Calculated properties

When the (001) surface of CrB-type SrSi (Cmcm) (10.1 Å film) is calculated with SevenNet-0 (machine-learned potential), the surface energy per unit area is 0.51 J/m^2.
We ran LDA on the Ag₃Ti (111) surface (Pm3̄m) (film thickness 4.7 Å) (remark: doubtful: it includes the strain energy of another functional's geometry) and found that its surface energy per unit area is 1.35 J/m^2.
When the θ-NTa (112̄0) surface (film thickness 13.2 Å) is calculated with PET-OMat-S (machine-learned potential), the surface energy per unit area is 2.56 J/m^2.
When the L10 AuPd (110) surface (P4/mmm) (film thickness 10.0 Å) is calculated with LDA, the surface energy per unit area is 1.99 J/m^2.
When the (11-20) surface of NaGdSSe (R3m) (6.1 Å film) is calculated with GGA-PBEsol, the surface energy per unit area is 0.89 J/m^2.
Experiment gives Al2O3 (phase not stated) a mean surface energy of 0.905 J/m² (polycrystal). When the (100) surface of θ-Al2O3 (C2/m) (11.5 Å film) is calculated with PBE+D3(BJ) (remark: doubtful: it includes the strain energy of another functional's geometry), the surface energy per unit area is 1.02 J/m^2.
We ran r2SCAN+D3(BJ) on the CN₂Nb₃ (112̄0) surface (P6̄m2) (film thickness 6.0 Å) (remark: doubtful: it includes the strain energy of another functional's geometry) and found that its surface energy per unit area is 3.36 J/m^2.
We ran EAM (force field) on the L12 FeNi₃ (111) surface (Pm3̄m) (film thickness 6.1 Å) and found that its surface energy per unit area is 1.74 J/m^2.
We ran optB86b-vdW on the (110) facet of galena (PbS) (film thickness 10.4 Å) (remark: doubtful: it includes the strain energy of another functional's geometry) and found that its surface energy per unit area is 0.70 J/m^2.
When the (0001) surface of C40 TaSi2 (P6422) (11.0 Å film) is calculated with r²SCAN (remark: doubtful: it includes the strain energy of another functional's geometry), the surface energy per unit area is 2.51 J/m^2.
When the zircon-type O₄VY (110) surface (film thickness 7.5 Å) is calculated with GGA-PBEsol, the surface energy per unit area is 0.82 J/m^2.
When the ordered Ge₀.₅Si₀.₅O₂ (001) surface (P4̄2₁m) (film thickness 5.6 Å) is calculated with GGA-PBE (remark: doubtful: it includes the strain energy of another functional's geometry), the surface energy per unit area is 0.60 J/m^2.